Computed values

formula; space group; theory; result
LiCuMg₅NiO₈; Immm; r2SCAN+U; "density 4.32 g cm⁻³; energy above the lowest-energy combination of other phases 5 meV atom⁻¹"
Co₂NbN₂; C2/m; r2SCAN+rVV10; "maximum local magnetic moment 1.65 μB; saturation magnetic polarisation J_s 0.00 T; spin polarization ratio at the Fermi energy (absolute value) 0.00 %"
Pb₂F₃; P6₃/mmc; r2SCAN+rVV10; "density 7.99 g cm⁻³; energy above the lowest-energy combination of other phases 335 meV atom⁻¹; energy of cohesion 3.77 eV per atom; electronic density of states at the Fermi level N(E_F) 0.27 per eV per atom"
Tm₅OsTe₄; I4/mmm; r2SCAN+rVV10; formation energy per atom -1.17 eV per atom
ScTi₃O₆; C2; r2SCAN+U; "maximum local magnetic moment 0.73 μB; saturation magnetic polarisation J_s 0.00 T"
ZnHfN₂; Pna2₁; r²SCAN; magnetic moment per atom 0.00 μ_B/atom
CuSnSbS₄; Pnma; r2SCAN+rVV10; average volume per atom 21.7 A^3/atom
MnFeSe₂I; Pmmm; r2SCAN+rVV10; average volume per atom 28.1 A^3/atom
CrRhSn₂; P4/mmm; r²SCAN; average volume per atom 18.2 A^3/atom
ZrW₂O₇; P-1; r2SCAN+rVV10; magnetic moment per atom 0.00 μ_B/atom
Ba₈Nb₇O₂₄; P3m1; r²SCAN; "density 6.27 g cm⁻³; energy above the lowest-energy combination of other phases 32 meV atom⁻¹; energy of cohesion 6.46 eV per atom; electronic density of states at the Fermi level N(E_F) 0.13 per eV per atom"
FeGeTe3; Pca21; r2SCAN+rVV10; "density 7.14 g cm⁻³; energy above the lowest-energy combination of other phases 71 meV atom⁻¹; energy of cohesion 3.32 eV per atom; electronic density of states at the Fermi level N(E_F) 0.03 per eV per atom"